beta-silicon nitride, (O_{N} + O_{i}) complex, minimum-energy configuration at every charge state | r2SCAN (remark: not checked against measurements) | transition level above valence band (0/-1) 0.75 eV | pressure coefficient of the transition level's height above the valence band (0/-1) -6 meV/GPa | pressure coefficient of the transition level's depth below the conduction band (0/-1) 21 meV/GPa
wurtzite indium nitride, point defect Si_{i} | r2SCAN with HSE06 band edges + a hydrogenic model with r2SCAN's band mass (remark: an unsure finite-size correction; a lower state may be missing; this method missed its lab check) | transition level above valence band (+1/0) 0.67 eV | transition level below conduction band (+1/0) 0.01 eV
AlIn3As4 (space group P-43m), point defect Ge_{Al}, alloy with ordered site occupancies | r2SCAN+rVV10 with HSE06 band edges + a hydrogenic model with r2SCAN's band mass (remark: spin-orbit coupling matters here, and is left out; this method missed its lab check) | transition level above valence band (+1/0) 1.03 eV | transition level below conduction band (+1/0) 0.00 eV
Si substitutional at the W site of freestanding single-layer WSi2N4 | r2SCAN+rVV10+SOC (remark: such values missed their lab check) | transition level above valence band (+1/0) -0.06 eV | transition level below conduction band (+1/0) 2.29 eV | transition level relative to the vacuum level (+1/0) -5.28 eV | transition level above valence band (0/-1) 0.81 eV | transition level below conduction band (0/-1) 1.42 eV | transition level relative to the vacuum level (0/-1) -4.41 eV
Sn-substitutional Ag in freestanding ML 1T-SnS2 | r2SCAN+rVV10 (remark: the same atoms are lower as another defect; such values missed their lab check) | transition level above valence band (+2/+1) -0.60 eV | transition level below conduction band (+2/+1) 2.56 eV | transition level relative to the vacuum level (+2/+1) -7.72 eV | transition level above valence band (+1/0) 0.29 eV | transition level below conduction band (+1/0) 1.67 eV | transition level relative to the vacuum level (+1/0) -6.83 eV
3C-silicon carbide, point defect Mn_{i} | HSE06 (remark: a lower state may be missing; less sure for a partly filled d or f shell; this method missed its lab check) | transition level above valence band (+2/+1) 1.43 eV | transition level below conduction band (+2/+1) 0.80 eV
wurtzite gallium nitride (space group P6_3mc), (B_{Ga} + V_{Ga}) complex, M_tot = 2 μ_B at q = -1, M_tot = 1 μ_B at q = -2 | HSE06 | transition level above valence band (-1/-2) 1.84 eV | transition level below conduction band (-1/-2) 1.37 eV
3R-molybdenum disulfide (space group R3m), point defect Y_{Mo} | HSE06 (remark: the carriers may be the host's own; not checked against measurements) | transition level above valence band (-1/-2) 0.66 eV | transition level below conduction band (-1/-2) 0.68 eV
zinc-blende GeSi, point defect Hf_{Si} | HSE06 (remark: spin-orbit coupling matters here, and is left out; a charge may not be stable; less sure for a partly filled d or f shell) | transition level above valence band (+2/+1) 0.03 eV | transition level below conduction band (+2/+1) 1.06 eV | transition level above valence band (+1/0) 0.06 eV | transition level below conduction band (+1/0) 1.04 eV
indium gallium zinc oxide (space group R3m), point defect Ti_{Zn} | r2SCAN with HSE06 band edges + a polaron self-interaction correction (remark: less sure for a partly filled d or f shell; the host's gap may be too narrow; this method missed its lab check) | transition level above valence band (+2/+1) 2.91 eV | transition level below conduction band (+2/+1) 0.11 eV
Al7BN8 (space group Cm), point defect In_{B}, alloy with ordered site occupancies | HSE06 (remark: the carriers may be the host's own; a charge may not be stable; the host's gap may be too narrow) | transition level above valence band (0/-2) 4.70 eV | transition level below conduction band (0/-2) 0.36 eV
hafnium oxide (space group Pca2_1), point defect N_{i} | r2SCAN with HSE06 band edges (remark: a lower state may be missing; a charge may not be stable; the host's gap may be too narrow) | transition level above valence band (+3/+2) 1.19 eV | transition level below conduction band (+3/+2) 4.89 eV | transition level above valence band (+2/+1) 1.29 eV | transition level below conduction band (+2/+1) 4.79 eV